DFT results

(1 0 0)-oriented tetragonal ZrO2 surface [P4_2/nmc, tetragonal], 9.0 Å film / PBE / CBM depth below vacuum: 2.06 eV; vs experiment: ZrO2 (phase not stated): electron affinity = 2.5 eV
Cd2SeTe [Pmn21], (100) surface, 6.7 Å film / PBEsol / CBM depth below vacuum: 3.87 eV
HfSe2, 2D slab / HSE06@PBE / CBM depth below vacuum: 5.15 eV
(1 0 0)-oriented orthorhombic Cd3SSeTe surface [Imm2, orthorhombic], 8.9 Å film / HSE06 / CBM depth below vacuum: 3.98 eV
ZrTiO4 [P2/c], (001) surface, 12.7 Å film / PBEsol / CBM depth below vacuum: 3.90 eV
ScN, (001) film, about 14 Å thick, with In for the outermost Sc / WC / CBM depth below vacuum: 3.93 eV
(0 1 0)-oriented orthorhombic Na2Te surface [Pnma, orthorhombic], 4.8 Å film / PBE0@PBE / CBM depth below vacuum: 1.59 eV
(1 1 0)-oriented orthorhombic LiAgF2 surface [Pmn2_1, orthorhombic], 8.5 Å film / WC / CBM depth below vacuum: 4.62 eV
(11-20)-oriented rhombohedral HgSnN2 surface [R3m, rhombohedral], 7.1 Å film / PBE / CBM depth below vacuum: 4.83 eV
YScInN3 [P3m1], (11-20) surface, 5.0 Å film / HSE06 / CBM depth below vacuum: 2.77 eV
stishovite (SiO2), (1 1 0) surface, 8.9 Å film / HSE06@PBE / CBM depth below vacuum: 3.42 eV; vs experiment: SiO2 (amorphous): electron affinity = 0.9 eV (298 K)
(0 1 0)-oriented orthorhombic In2GaAs2Sb surface [Imm2, orthorhombic], 12.9 Å film / HSEsol / CBM depth below vacuum: 3.90 eV